Computed values

We ran DFT (r2SCAN) on ordered Hf0.875Ti0.125O2 (P1) and found that its rigidity modulus is 102 GPa and its Young's modulus E is 252 GPa.
When the silver tin tungsten selenide Ag32Sn7WSe32 (Cm) is calculated with r²SCAN+rVV10, the rigidity modulus is 10 GPa and the Young's modulus E is 29 GPa.
We ran DFT (r2SCAN) on the titanium vanadium oxide Ti3VO (Pm-3m) and found that its rigidity modulus is 87 GPa and its Young's modulus E is 222 GPa.
We ran r²SCAN+U on ordered Ba0.25Ca0.75NiS2O8 (C2) and found that its rigidity modulus is 38 GPa and its Young's modulus E is 96 GPa.
When the Li-Mg-Hg compound Li3Mg2Hg (Amm2) is calculated with r²SCAN+rVV10, the rigidity modulus is 20 GPa and the Young's modulus E is 50 GPa.
When Ti8C4N (R-3m) is calculated with DFT (r2SCAN), the rigidity modulus is 120 GPa and the Young's modulus E is 295 GPa.
When LiSi2N3 (Cmc21) is calculated with r²SCAN+rVV10, the rigidity modulus is 132 GPa and the Young's modulus E is 314 GPa.
We ran DFT (r2SCAN) on TiRb2TeO6 (R3) and found that its rigidity modulus is 34 GPa and its Young's modulus E is 88 GPa.